Calculations on vacancy-mediated scandium diffusion in cubic Cu (space group Fm-3m) (Cu-site substitutional–vacancy pair, vacancy also on the Cu site) with PBEsol on r²SCAN geometries (remark: not checked against measurements) yield a migration barrier (in all three dimensions) of 0.75 eV, a top of the highest hop in which the guest moves (above the lowest guest-vacancy pair) of 0.23 eV and a solute-vacancy binding energy (positive if they attract) of 0.28 eV.

Calculations on the elementary step AlHCl2* + * → AlHCl* + Cl* on NiAl(100) with Al termination with harmonic transition-state theory on optB88-vdW//rev-vdW-DF2 (remark: the same calculation in rev-vdW-DF2 missed its lab check on barriers) yield a log10 of the forward rate constant in s⁻¹ (200 °C) of 9.8, a log10 of the forward rate constant in s⁻¹ (300 °C) of 10.4, a log10 of the forward rate constant in s⁻¹ (400 °C) of 10.8, a log10 of the backward rate constant in s⁻¹ (300 °C, per site at unit coverages) of 8.1 and a log10 of the reaction probability per collision from the gas (300 °C) of 0.0.

With r²SCAN molecular dynamics, we obtain for the recoil ejection of HfF from the surface of fluorinated monoclinic HfO2(-111) at a coverage of 18.3 F nm⁻² (22.25 eV recoil along the outward surface normal applied to HfF as a unit, bridging ligands included, 4 Hf-O, 3 Hf-F and 1 F-Hf surface bonds, Hf 2.72 Å beneath the topmost atom, 1.31 nm² supercell, T = 0 K, single MD trajectory, fragment taken as the kicked atoms with any ligands carried along, less any that detached) (remark: may be off, as the trajectory didn't conserve energy well) a magnetic moment within the departing fragment's atomic spheres (at 96.21 fs) of 0.00 μB, a magnetic moment within the departing fragment's atomic spheres (at 115.67 fs) of 0.00 μB, a magnetic moment within the departing fragment's atomic spheres (at 138.61 fs) of 0.00 μB, a magnetic moment within the departing fragment's atomic spheres (at 165.76 fs) of 0.00 μB, a magnetic moment within the departing fragment's atomic spheres (at 195.29 fs) of 0.00 μB and a magnetic moment within the departing fragment's atomic spheres (at 220.39 fs) of 0.00 μB.

With HSE06, we obtain for Ge_B in zinc-blende BAs (total magnetic moment 0 μB for q = +1 and 1 μB for q = 0) (remark: such values missed their lab check) an emission width at 0 K (hole capture at charge 0) of 0.07 eV.

With r²SCAN, we obtain for the bound F–vacancy pair, with the vacancy on the C site, in hexagonal AlTi2C (space group P63/mmc) (remark: not checked against measurements) a log10 of the vacancies per host atom needed to trap half of the F (100 °C) of -19.3, a log10 of the vacancies per host atom needed to trap half of the F (400 °C) of -10.7 and a log10 of the vacancies per host atom needed to trap half of the F (800 °C) of -6.7.

Calculations on ZrCp(NMe2)3 adsorbed on fluorinated monoclinic ZrO2(-111), with 18.0 F per nm² (intact molecule, surface coverage 0.75 nm^-2) with ωB97M-V//r²SCAN+rVV10 (remark: not checked against measurements; the surface is metastable, as it has a lower form; a bond of the surface opens) yield an adsorption energy (negative if bound) of -1.31 eV.

With LAK on r²SCAN geometries, we obtain for an O atom (bonded to 1 In and 3 Zn; 3.16 Å from the defect) at an O vacancy (charge 0; the missing O was bonded to 1 In and 3 Zn; nearest metals Zn at 1.6 Å, Zn at 1.8 Å, Zn at 1.8 Å, In at 2.6 Å and Zn at 3.1 Å) in amorphous InZnO_x (In/Zn = 1/3) (remark: such values missed their lab check; a learned potential made the glass) a quadrupole coupling C_Q of ¹⁷O of 3.83 MHz.

With harmonic transition-state theory on RPBE//rev-vdW-DF2, we obtain for the reaction Ir(Me-amd)(CO)2* → Ir(CO)2* + Me-amd* on Ir(111) precovered with 1.9 Me-amd per nm² (1.61 nm² cell, Me-amd: N,N'-dimethylacetamidinate) (remark: DFT didn't follow the whole path; may be too fast, as any rise to the separated fragments isn't counted; the reactant is unbound in this method, so this means little) a log10 of the forward rate constant in s⁻¹ (200 °C) of 13.0, a log10 of the forward rate constant in s⁻¹ (300 °C) of 13.1 and a log10 of the forward rate constant in s⁻¹ (400 °C) of 13.1.

Calculations on cubic BaF2 (space group Fm-3m) (fluorite, sheared on the (001) plane in the [100] direction, all other stresses relaxed to zero) with HSE06 on r²SCAN geometries (remark: past the first instability in r2SCAN; on a coarse k-mesh that may miss the band edges) yield a band gap (at r2SCAN's highest stress) of 8.07 eV.

Calculations on outward diffusion of Cl at the Al/Rh-terminated RhAl(110) surface (1.3 Cl atoms/nm², from its most stable site 2.15 to 4.3 Å deep to that on the surface) with RPBE on rescaled rev-vdW-DF2 geometries (remark: not checked against measurements; the saddle leads to a state with a displaced host atom; not the effective barrier, as the route passes a lower minimum that would trap the atom) yield an energy of the saddle point relative to the starting site (without zero-point energy) of 0.02 eV.

With PBEsol on r²SCAN geometries, we obtain for Zr on Al's site in PtAl2 (space group Fm-3m) (rich limits set by the pure elements or spontaneous vacancies, ignoring other compounds) (remark: not checked against measurements) a solution energy (Pt-rich, Zr from bulk Zr) of -0.80 eV and a solution energy (Al-rich, Zr from bulk Zr) of 0.50 eV.

Calculations on the reaction Ru(acac)3* → Ru(CH3C(O)CHC(CH2)O)(acac)2* + H* on Ru(10-15) precovered with 5.9 CO per nm² (1.69 nm² cell, acac: acetylacetonate) with r²SCAN+rVV10//rev-vdW-DF2 (remark: the same calculation in rev-vdW-DF2 missed its lab check on clean surfaces' barriers; any barrier to entering the layer is left out) yield an energy of the transition state relative to the gas-phase reactant of -5.19 eV.

Calculations on an extra Rh atom in amorphous Zn2SiO4 (Fermi level at mid-gap) with r²SCAN+rVV10 on r²SCAN geometries (remark: not checked against measurements; a learned potential made the glass) yield a most stable charge state of 1 e.

With PBEsol on r²SCAN geometries, we obtain for Cd migration by the vacancy mechanism in TaC (space group Fm-3m) (on Ta's site, paired with a vacancy of Ta) (remark: not checked against measurements; an upper bound; activation energies built on it missed their lab check) a migration barrier (in all three dimensions) of 5.36 eV and a top of the highest hop in which the guest moves (above the lowest guest-vacancy pair) of 1.30 eV.

With optB88-vdW//rev-vdW-DF2, we obtain for Cu(hfac)(vtms) adsorbed on Al-terminated θ-CuAl2(001) precovered with 13.7 H per nm² (1.83 nm² cell, hfac: hexafluoroacetylacetonate, vtms: vinyltrimethylsilane, SiC5H12) (remark: the same calculation in rev-vdW-DF2 missed its lab check on clean surfaces; the surface itself rearranges; the layer rearranges into a higher form than its reference, and a lower one may exist; it may split as it lands; may include a further rebuilding of the surface; it binds differently on the clean surface) a change in adsorption energy from the clean surface (positive if weaker) of 0.54 eV.

With r²SCAN+rVV10//rev-vdW-DF2, we obtain for ZrI3* dissociation to ZrI2* + I* on the (110) face of Al-terminated D0₂₃ (ZrAl3-type) ZrAl3 (remark: this method puts whole depositions too far uphill) a reaction energy (each species adsorbed separately) of -0.35 eV.

With r²SCAN+rVV10, we obtain for the reaction TiCl2* → TiCl* + Cl* (further dissociation; following TiCl4 → TiCl3* + Cl* and then TiCl3* → TiCl2* + Cl*; the grafted Ti is bonded to four Co of the surface) on bare Co(0001) surface (A = 0.84 nm² per surface cell) (remark: not checked against measurements) an activation barrier of 0.66 eV and a reverse barrier of 0.04 eV.

With HSE06 on r²SCAN geometries, we obtain for an O atom (bonded to 3 In and 1 Ga; 3.68 Å from the defect) at an O vacancy holding one H (charge -1; as H on metal; the missing O was bonded to 2 In and 2 Zn; nearest metals Zn at 1.7 Å, In at 1.9 Å, Zn at 2.2 Å, In at 2.4 Å and Zn at 3.3 Å) in a-In–Ga–Zn–O with cation ratio In:Ga:Zn = 3:1:1 (remark: such values missed their lab check; a learned potential made the glass; it may ionize in a larger cell; metals trap two of the electrons, and in HSE06 such forms are almost never as stable as charge +1) a quadrupole coupling C_Q of ¹⁷O of -3.84 MHz.

With transition-state theory on RPBE//r²SCAN+rVV10, we obtain for the etch step (*O)3SiF + Cl2(g) → (*O)2SiClF + *OCl (Cl2 breaking the Si-O back bond) on α-cristobalite SiO2(101) with 4.9 single silanols per nm² (1.63 nm² cell) (remark: r2SCAN+rVV10 missed its lab check on barriers; a lower path may exist) a log10 of the rate of crossing the barrier in s⁻¹ (from the gas at 1 Torr, per free site, 25 °C) of -60.7, a log10 of the rate of crossing the barrier in s⁻¹ (from the gas at 1 Torr, per free site, 250 °C) of -33.5 and a log10 of the rate of crossing the barrier in s⁻¹ (from the gas at 1 Torr, per free site, 600 °C) of -18.9.

With r²SCAN+rVV10, we obtain for an isolated GaN(0001) slab of 7 cation planes built from the P6_3mc wurtzite phase (2×2 supercell, 3 × (OH⁻ on the +P face, H⁺ on the −P face), 1 In_Ga per 35 Å² cell in the outermost −P cation layer) (remark: not checked against measurements) a solution energy (taking up wurtzite InN and giving off wurtzite GaN) of 0.526 eV per In.

With PBE0-D3(BJ) on r²SCAN+rVV10 geometries, we obtain for one N2 molecule in TiO2 with an amorphous structure (at one cell's bottleneck, in a ring of 6 Ti and 6 O atoms, centred 1.52 Å from the nearest atom of the undisturbed glass, closest contact N to Ti 2.09 Å) (remark: not checked against measurements; a learned potential made the glass; bonds of the glass change; one of the path's saddles is unconfirmed, so the barrier may be too low; a lower path may be missing) a barrier to permeation (highest point of the easiest path through the glass, relative to the free gas) of 4.21 eV and a barrier to diffusion (highest point of the easiest path through the glass, relative to the lowest site) of 2.83 eV.

With r²SCAN-D4//ωB97X-D3(BJ), we obtain for Si(CH3)(NH2)3 + NH3 → Si(NH2)4 + CH4 (gas-phase protonolysis) (remark: the same calculation in ωB97M-V missed its lab check on activation energies) an activation enthalpy at 298 K (from separated reactants, singlet path) of 162.8 kJ/mol.

Calculations on the band of the umbrella of CH3 bonded to C (mixed with the wag of CH2 bonded to C and N; 3 modes per cell) at the reacting site after the step O-H* + Hf(NEtMe)4 → O-Hf(NEtMe)3* + HNEtMe on Ge(100)-(2×1):H,OH (one of each per dimer, OH at the same end of every dimer in a row) (in-plane cell area of 1.3 nm²) with r²SCAN+rVV10 (remark: not checked against measurements; the product may have lower forms) yield an infrared intensity (per cell, field normal to the surface) of 5.4 km/mol.

With binary-encounter-Bethe (BEB) theory on G0W0 levels//ωB97X-D3(BJ), we obtain for gaseous SiMe3(NHtBu) (name: (tert-butylamino)trimethylsilane) (remark: this method missed its lab check) a peak total electron-impact ionization cross section of 27.6 Å².

Calculations on outward diffusion of H at the Pd(111) surface (the most weakly bound atom of an adsorbed layer of 10.1 H atoms/nm² (6 per cell), with the others left on the surface, from its most stable site 2.15 to 4.3 Å deep to that up to 2.15 Å deep, no tunneling) with BEEF-vdW + harmonic transition-state theory on rescaled rev-vdW-DF2 geometries and vibrations (remark: not checked against measurements) yield a log10 of the rate constant in s⁻¹ (200 °C) of 10.1, a log10 of the rate constant in s⁻¹ (300 °C) of 10.4 and a log10 of the rate constant in s⁻¹ (400 °C) of 10.7.

With rev-vdW-DF2, we obtain for the reaction H2* + I* → HI* + H* on Al-terminated Al3Ta(110) precovered with 6.5 I per nm² (in-plane cell area 1.4 nm²) (remark: this method missed its lab check on clean surfaces' barriers; the surface itself rearranges; the layer rearranges into a lower form than its reference; the layer has a lower arrangement that the search missed; the layer rearranges into a higher form than its reference, and a lower one may exist; only an estimate, as no saddle converged) a reverse activation barrier from the separately adsorbed products of 1.11 eV.

With ωB97M-V//r²SCAN+rVV10, we obtain for NH2 adsorbed on β-Si3N4(10-10) with 4.5 NH2 and 4.5 NH per nm² (intact molecule, surface coverage 0.76 nm^-2) (remark: not checked against measurements) an adsorption energy (negative if bound) of -0.37 eV.

With rev-vdW-DF2, we obtain for Al(N(CH3)3) adsorbed on Rh(111) precovered with 9.9 AlCl per nm² (1.01 nm² cell) (remark: this method missed its lab check on clean surfaces; the surface itself rearranges; the layer rearranges into a higher form than its reference, and a lower one may exist; an adsorbed state may be short-lived) a formation energy (against Al(s), CH4(g), NH3(g) and H2(g)) of 2.09 eV and a change in adsorption energy from the clean surface (positive if weaker) of 2.20 eV.

Calculations on a Ga atom (neighbours O at 1.89, 1.94, 1.97 and 2.04 Å; H at 1.58 Å; nearest metal Ga at 2.96 Å; 1.58 Å from the defect) at interstitial H (charge -1; as H on metal; nearest metals Ga at 1.6 Å, Ga at 1.9 Å, Ga at 2.6 Å, Ga at 2.9 Å and Ga at 3.0 Å) in amorphous In-Ga oxide (In:Ga = 1:5) with r²SCAN (remark: not checked against measurements; a learned potential made the glass; usually not the lowest form at this charge; without the cell's charged background, about 0.2 eV higher per unit of positive charge; with the core hole its sign may differ) yield an initial-state Ga 1s binding-energy shift (relative to its element's mean in the defect-free film) of 0.22 eV and an initial-state Ga 1s binding-energy shift (relative to the same atom without the defect) of -0.64 eV.

Calculations on Na impurity in tetragonal Al3Ru2 (space group I4/mmm) (chemical potentials bounded by the elemental phases or spontaneous vacancy formation, competing compounds not considered) with RPBE on r²SCAN geometries (remark: the same calculation in r2SCAN missed its lab check; this route is in doubt) yield an equilibrium activation energy of diffusion by Ru vacancies, from its most stable site (Ru-rich) of 5.72 eV, an equilibrium activation energy of diffusion by Al vacancies, from its most stable site (Ru-rich) of 2.69 eV, an equilibrium activation energy of diffusion by Ru vacancies, from its most stable site (Al-rich) of 3.06 eV and an equilibrium activation energy of diffusion by Al vacancies, from its most stable site (Al-rich) of 5.64 eV.

With r²SCAN, we obtain for non-polar orthorhombic (Pbcn) HfO2 with La on 6.25% of the cation sites and compensating vacancies on 1.56% of the O sites (clamped to the polar phase's (111) plane at +3% biaxial strain, in its own lowest orientation, one quasi-random Hf30La2O63 cell) (remark: not checked against measurements) a shortest edge of the pseudocubic cell of 5.072 Å, a middle edge of the pseudocubic cell of 5.255 Å and a longest edge of the pseudocubic cell of 5.578 Å.

Calculations on the band of the bend of SiH bonded to Ge and two Si (2 modes per cell) at the reacting site after the step AsH3(g) → AsH2* + H* (at two bonded surface atoms (bare Ge and bare Ge)) on otherwise H-passivated (110) surface of Si (in-plane cell area of 1.3 nm²) with r²SCAN+rVV10 (remark: not checked against measurements; the product may have lower forms) yield an infrared intensity (per cell, field normal to the surface) of 1.6 km/mol.